Calculated properties

Compound & Symmetry & Theory & Result \\
\hline
Fe7Ni3 & C2/m & r2SCAN & width of the photon-energy interval showing hyperbolic behaviour 0.00 eV; chroma in the L*a*b* color space 3; CIELAB lightness 80; CIELAB a* 0.00; colour coordinate b* 3; minimum plasma frequency over polarization directions 6.13 eV \\
F4NO3Ti4 & P4/mmm & r2SCAN & width of the photon-energy interval showing hyperbolic behaviour 0.36 eV; chroma in the L*a*b* color space 27; CIELAB lightness 57; CIELAB a* 8; colour coordinate b* 26; minimum plasma frequency over polarization directions 2.71 eV \\
As2Sn4Te & R-3m & r2SCAN & width of the photon-energy interval showing hyperbolic behaviour 0.00 eV; chroma in the L*a*b* color space 2; CIELAB lightness 90; CIELAB a* 1; colour coordinate b* -1; minimum plasma frequency over polarization directions 3.20 eV \\
RhTe2 & R-3m & r2SCAN & width of the photon-energy interval showing hyperbolic behaviour 0.00 eV; chroma in the L*a*b* color space 3; CIELAB lightness 73; CIELAB a* -1; colour coordinate b* -2; minimum plasma frequency over polarization directions 2.60 eV \\
Sc3Ga5 & Pnma & r2SCAN & width of the photon-energy interval showing hyperbolic behaviour 0.00 eV; chroma in the L*a*b* color space 4; CIELAB lightness 80; CIELAB a* -1; colour coordinate b* 4; minimum plasma frequency over polarization directions 2.54 eV \\
Sc2Te & Pnma & r2SCAN & width of the photon-energy interval showing hyperbolic behaviour 0.00 eV; chroma in the L*a*b* color space 8; CIELAB lightness 69; CIELAB a* 2; colour coordinate b* 8; minimum plasma frequency over polarization directions 1.10 eV \\
Na4PdAu3 & Im-3m & r2SCAN & width of the photon-energy interval showing hyperbolic behaviour 0.00 eV; chroma in the L*a*b* color space 6; CIELAB lightness 83; CIELAB a* -3; colour coordinate b* 6; minimum plasma frequency over polarization directions 4.89 eV \\
CuPS & Pnma & r2SCAN & width of the photon-energy interval showing hyperbolic behaviour 0.00 eV; chroma in the L*a*b* color space 6; CIELAB lightness 65; CIELAB a* 0.00; colour coordinate b* -6; α_sol (flat surface) 66 % \\
Cl2STh2 & R-3m & r²SCAN+rVV10 & width of the photon-energy interval showing hyperbolic behaviour 0.84 eV; chroma in the L*a*b* color space 14; CIELAB lightness 69; CIELAB a* 10; colour coordinate b* 10; minimum plasma frequency over polarization directions 0.17 eV \\
Ca4Ti2Ta3N9 & P-3m1 & r2SCAN & width of the photon-energy interval showing hyperbolic behaviour 0.08 eV; chroma in the L*a*b* color space 5; CIELAB lightness 54; CIELAB a* -3; colour coordinate b* -5; minimum plasma frequency over polarization directions 2.86 eV \\
Hf27N26 & Fm-3m & r2SCAN & width of the photon-energy interval showing hyperbolic behaviour 0.00 eV; chroma in the L*a*b* color space 9; CIELAB lightness 92; CIELAB a* -2; colour coordinate b* 9; minimum plasma frequency over polarization directions 4.20 eV \\
Al4Au3CuGa4 & P-43m & r2SCAN & width of the photon-energy interval showing hyperbolic behaviour 0.00 eV; chroma in the L*a*b* color space 16; CIELAB lightness 71; CIELAB a* 7; colour coordinate b* -14; minimum plasma frequency over polarization directions 6.73 eV \\
GeS2Y3 & Immm & r2SCAN & width of the photon-energy interval showing hyperbolic behaviour 0.00 eV; chroma in the L*a*b* color space 1; CIELAB lightness 62; CIELAB a* 0.00; colour coordinate b* 1; minimum plasma frequency over polarization directions 3.94 eV \\
PtZn3 & Pm-3m & r2SCAN & width of the photon-energy interval showing hyperbolic behaviour 0.00 eV; chroma in the L*a*b* color space 2; CIELAB lightness 84; CIELAB a* 2; colour coordinate b* 1; minimum plasma frequency over polarization directions 8.60 eV \\
Al4Pd & Ccce & r2SCAN & width of the photon-energy interval showing hyperbolic behaviour 0.00 eV; chroma in the L*a*b* color space 2; CIELAB lightness 88; CIELAB a* 0.00; colour coordinate b* 2; minimum plasma frequency over polarization directions 5.02 eV \\
Ca2InSb13 & Fm-3m & r²SCAN+rVV10 & width of the photon-energy interval showing hyperbolic behaviour 0.00 eV; chroma in the L*a*b* color space 4; CIELAB lightness 94; CIELAB a* 0.00; colour coordinate b* 4; minimum plasma frequency over polarization directions 4.69 eV \\
BiLi5Sn2 & P4/mmm & r²SCAN+rVV10 & width of the photon-energy interval showing hyperbolic behaviour 0.00 eV; chroma in the L*a*b* color space 8; CIELAB lightness 78; CIELAB a* 0.00; colour coordinate b* 8; minimum plasma frequency over polarization directions 5.24 eV \\
Al2BaPd2 & I4/mmm & r2SCAN & width of the photon-energy interval showing hyperbolic behaviour 0.00 eV; chroma in the L*a*b* color space 23; CIELAB lightness 85; CIELAB a* -3; colour coordinate b* 23; minimum plasma frequency over polarization directions 4.68 eV \\
CaN5Ti4 & R-3m & r2SCAN & width of the photon-energy interval showing hyperbolic behaviour 0.02 eV; chroma in the L*a*b* color space 21; CIELAB lightness 52; CIELAB a* 21; colour coordinate b* -2; minimum plasma frequency over polarization directions 2.55 eV \\
CsCl-type SbY & - & r²SCAN+rVV10 & width of the photon-energy interval showing hyperbolic behaviour 0.00 eV; chroma in the L*a*b* color space 6; CIELAB lightness 68; CIELAB a* -4; colour coordinate b* -5; minimum plasma frequency over polarization directions 3.79 eV \\
GaMg & P42/mnm & r2SCAN & width of the photon-energy interval showing hyperbolic behaviour 0.00 eV; chroma in the L*a*b* color space 2; CIELAB lightness 89; CIELAB a* 1; colour coordinate b* 2; minimum plasma frequency over polarization directions 3.73 eV \\
As2Ta & C2/m & r²SCAN+rVV10 & width of the photon-energy interval showing hyperbolic behaviour 0.00 eV; chroma in the L*a*b* color space 1; CIELAB lightness 75; CIELAB a* -1; colour coordinate b* 0.0; α_sol (flat surface) 53 % \\
Se2SnY2 & P4/nmm & r2SCAN & width of the photon-energy interval showing hyperbolic behaviour 0.28 eV; chroma in the L*a*b* color space 9; CIELAB lightness 65; CIELAB a* -3; colour coordinate b* 8; minimum plasma frequency over polarization directions 0.72 eV \\
AsS3Sc4 & I4/mmm & r2SCAN & width of the photon-energy interval showing hyperbolic behaviour 0.00 eV; chroma in the L*a*b* color space 29; CIELAB lightness 47; CIELAB a* 29; colour coordinate b* -5; minimum plasma frequency over polarization directions 5.07 eV \\